First-principles data

DFT-r2SCAN predicts that monoclinic In2Ba3P4 (C2/c, #15) has an E_form of -1.0 eV atom⁻¹.
DFT-r2SCAN gives tetragonal SnInPd2 (P4/mmm, #123) an E_form of -0.4 eV atom⁻¹.
SCAN+rVV10 gives Al6P5As (P-4m2) an E_form of -0.7 eV atom⁻¹.
DFT (LDA) predicts that monoclinic ZnCu2SiS2Te2 (C2, #5) (remark: doubtful: it includes the strain energy of another functional's geometry) has an E_form of -0.3 eV atom⁻¹.
DFT-HSE06 predicts that orthorhombic Zn6SeSTe4 (I222, #23) has an E_form of -0.5 eV atom⁻¹.
DFT-PBEsol predicts that tetragonal Zn6NbTi (P4/mmm, #123) has an E_form of -0.2 eV atom⁻¹.
DFT (LDA) predicts that orthorhombic CdP2 (remark: doubtful: it includes the strain energy of another functional's geometry) has an E_form of -0.1 eV atom⁻¹.
BEEF-vdW gives tetragonal Mo2W2Ta (I4/mmm, #139) an E_form of -0.1 eV atom⁻¹.
DFT (LDA) gives Nb2AuC (P63/mmc) an E_form of -0.5 eV atom⁻¹.
DFT-HSE06 gives Rh5Mg (Cmmm) an E_form of -0.2 eV atom⁻¹.
PET-OMAD-S (machine-learned potential) gives monoclinic Ga2In2As3P (C2, #5) an E_form of -0.3 eV atom⁻¹.
r2SCAN+SOC predicts that Pd5Zn (Cmmm) has an E_form of -0.2 eV atom⁻¹.
BEEF-vdW predicts that tetragonal Zn2Ca7SrBa2 (I4mm, #107) has an E_form of -0.1 eV atom⁻¹.
r2SCAN+D3(BJ) predicts that La2CuAuZn4Sn2 (Amm2) has an E_form of -0.5 eV atom⁻¹.
DFT-HSE06 gives cubic InIrZrMg (F-43m, #216) an E_form of -0.6 eV atom⁻¹.
DFT-PBEsol gives tetragonal BaSb2O6 (P4/mmm, #123) an E_form of -1.7 eV atom⁻¹.
r2SCAN+rVV10 predicts that orthorhombic Ga5NP4 (Imm2, #44) has an E_form of -0.4 eV atom⁻¹.
DFT-PBEsol predicts that FrRbKH3 (C2/m) has an E_form of -0.2 eV atom⁻¹.
DFT-r2SCAN gives hexagonal Ga3AlAg6Ca2 (P-6m2, #187) an E_form of -0.2 eV atom⁻¹.
DFT-r2SCAN gives rhombohedral Zn4CdS3Te2 (R3m, #160) an E_form of -0.7 eV atom⁻¹.
WC gives orthorhombic Al3NiLa4 (Pmm2, #25) (remark: doubtful: it includes the strain energy of another functional's geometry) an E_form of -0.3 eV atom⁻¹.
MACE-MPA-0 (machine-learned potential) predicts that Ni6Ga4AlSn (I4/mmm) has an E_form of -0.3 eV atom⁻¹.
r2SCAN-L gives cubic In2V6N (Fm-3m, #225) an E_form of -0.2 eV atom⁻¹.
DFT-PBEsol gives monoclinic Ga3P2Sb (Cm, #8) an E_form of -0.2 eV atom⁻¹.
DFT (LDA) gives trigonal Ga2Zn2YSr (P-3m1, #164) an E_form of -0.5 eV atom⁻¹.
r2SCAN+rVV10 predicts that trigonal Cd2PbSrO2S2 (P3m1, #156) has an E_form of -1.5 eV atom⁻¹.
SG4 predicts that Sc2HfS4 (Cmmm) has an E_form of -1.9 eV atom⁻¹.
DFT (LDA) predicts that Au2Ag3 (R-3m) (remark: doubtful: it includes the strain energy of another functional's geometry) has an E_form of 0.0 eV atom⁻¹.
DFT-PBEsol predicts that W3NbRh2 (Fmm2) has an E_form of 0.1 eV atom⁻¹.
RPA@PBEsol gives cubic RhLa2 (Fm-3m, #225) (remark: doubtful: it includes the strain energy of another functional's geometry) an E_form of -0.3 eV atom⁻¹.
OFR2 predicts that rhombohedral Cd3Mg2S3Se2 (R3m, #160) (remark: doubtful: it includes the strain energy of another functional's geometry) has an E_form of -1.0 eV atom⁻¹.
RPA@r2SCAN gives orthorhombic Al2NiRh (Pmma, #51) (remark: doubtful: it includes the strain energy of another functional's geometry) an E_form of -0.8 eV atom⁻¹.